First-principles data

Q: What does PBEsol give for orthorhombic PTaO₄ (Cmmm) (+3% uniaxial strain along [010], other dimensions held)?
A: The strain energy Es is 18.88 meV atom⁻¹ and the tension-positive uniaxial stress is 20.63 GPa.

Task: estimate the PET-OMat-S (machine-learned potential) result for BaFe2PAs (I4mm) (+3.6% uniaxial strain along [110], other dimensions held).
Answer: strain energy Es 11.52 meV atom⁻¹ and tension-positive uniaxial stress 5.028 GPa

Task: estimate the PET-MAD-S 1.6 (machine-learned potential) result for cubic MgAg₂In (Fm-3m) (-4.5% uniaxial strain along [111], other dimensions held).
Answer: strain energy Es 19.05 meV atom⁻¹ and tension-positive uniaxial stress -7.901 GPa

Task: estimate the MACE-MPA-0 (machine-learned potential) result for tetragonal magnesium niobate (MgNb₂O₆) (P4₂/mnm) (-0.5% biaxial strain in the (001) plane).
Answer: strain energy Es 0.521 meV atom⁻¹ and ⟨σ∥⟩ (tension positive) -1.411 GPa

Q: What does SevenNet-l3i5 (machine-learned potential) give for tetragonal TiHfCN (P4/mmm) (-1.6% biaxial strain in the (100) plane)?
A: The strain energy Es is 10.59 meV atom⁻¹ and the ⟨σ∥⟩ (tension positive) is -9.695 GPa.

Task: estimate the r2SCAN+rVV10 result for hexagonal WMoS₂Se₂ (P-6m2) (+3% biaxial strain in the (0001) plane).
Answer: strain energy Es 26.81 meV atom⁻¹ and ⟨σ∥⟩ (tension positive) 7.153 GPa

Q: What does CHGNet 0.3.0 (machine-learned potential) give for tetragonal BaSrTiRuO₆ (P4mm) (-2.25% biaxial strain in the (110) plane, other dimensions held)?
A: The strain energy Es is 15.57 meV atom⁻¹ and the ⟨σ∥⟩ (tension positive) is -9.076 GPa.

Task: estimate the non-SCC DFTB (tight binding) result for rutile-type silica (+1.5% uniaxial strain along [110]).
Answer: strain energy Es 3.183 meV atom⁻¹ and tension-positive uniaxial stress 8.908 GPa

Q: What does MACE-MPA-0 (machine-learned potential) give for hexagonal HfMoN₂ (P-6) (+3% uniaxial strain along [0001])?
A: The strain energy Es is 7.503 meV atom⁻¹ and the tension-positive uniaxial stress is 6.769 GPa.

Task: estimate the MACE-MPA-0 (machine-learned potential) result for tetragonal Sr₂RuNbO₆ (I4/m) (-1% uniaxial strain along [110]).
Answer: strain energy Es 0.704 meV atom⁻¹ and tension-positive uniaxial stress -1.757 GPa

Q: What does PBE give for rhombohedral Mg₂AsBr (R-3m) (+1% biaxial strain in the (10-10) plane)?
A: The strain energy Es is 0.347 meV atom⁻¹ and the ⟨σ∥⟩ (tension positive) is 0.203 GPa.

Q: What does GFN1-xTB (tight binding) give for monoclinic In₇P₄As₃ (Cm) (+2.4% biaxial strain in the (001) plane, other dimensions held)?
A: The strain energy Es is 12.78 meV atom⁻¹ and the ⟨σ∥⟩ (tension positive) is 2.979 GPa.

Q: What does rigid-ion Morse (force field) give for ferroelectric orthorhombic zirconium dioxide (-2% biaxial strain in the (001) plane)?
A: The strain energy Es is 18.44 meV atom⁻¹ and the ⟨σ∥⟩ (tension positive) is -13.26 GPa.

Task: estimate the PBE result for orthorhombic SnGeO₄ (Pmn2₁) (+2% biaxial strain in the (010) plane, other dimensions held) (remark: doubtful).
Answer: strain energy Es 11.52 meV atom⁻¹

Task: estimate the LDA result for FeSi-type cobalt monogermanide (+5.4% shear strain between [001] and [110]).
Answer: strain energy Es 10.43 meV atom⁻¹ and shearing stress (τ) 5.294 GPa

Q: What does EAM (force field) give for orthorhombic CoNi₂Cu₃ (Pmmm) (-3% uniaxial strain along [010], other dimensions held)?
A: The strain energy Es is 6.641 meV atom⁻¹ and the tension-positive uniaxial stress is -6.514 GPa.

Q: What does SevenNet-l3i5+D3(BJ) (machine-learned potential) give for wurtzite cadmium telluride (+0.8% biaxial strain in the (0001) plane)?
A: The strain energy Es is 0.860 meV atom⁻¹ and the ⟨σ∥⟩ (tension positive) is 0.491 GPa.

Task: estimate the BLYP result for orthorhombic MgInAlO₄ (Imma) (+2% uniaxial strain along [001]).
Answer: strain energy Es 1.997 meV atom⁻¹ and tension-positive uniaxial stress 2.697 GPa

Task: estimate the PET-MAD-S 1.6 (machine-learned potential) result for trigonal Ba₃SrNb₂O₉ (P-3m1) (+1% uniaxial strain along [0001]).
Answer: strain energy Es 0.307 meV atom⁻¹ and tension-positive uniaxial stress 0.637 GPa

Task: estimate the PBE result for trigonal ScGe₂InTe₅ (P3m1) (+1% biaxial strain in the (0001) plane, other dimensions held) (remark: doubtful: it includes the strain energy of another functional's geometry).
Answer: strain energy Es 3.489 meV atom⁻¹

Q: What does PET-OMat-S (machine-learned potential) give for tetragonal Nb₂Zr₂N₃ (I4/mmm) (+3.6% uniaxial strain along [110])?
A: The strain energy Es is 12.88 meV atom⁻¹ and the tension-positive uniaxial stress is 9.095 GPa.

Task: estimate the PBE result for rhombohedral InGaAl₂O₆ (R3) (+0.8% uniaxial strain along [0001]).
Answer: strain energy Es 0.493 meV atom⁻¹ and tension-positive uniaxial stress 2.197 GPa

Q: What does PBE give for trigonal SnGe₂SeTe₂ (P3m1) (+1.8% shear strain between [0001] and [1-100])?
A: The strain energy Es is 0.665 meV atom⁻¹ and the shearing stress (τ) is 0.412 GPa.

Q: What does PBEsol give for rhombohedral SnGe₄SeTe₄ (R3m) (-0.75% uniaxial strain along [0001])?
A: The strain energy Es is 0.229 meV atom⁻¹ and the tension-positive uniaxial stress is -0.333 GPa.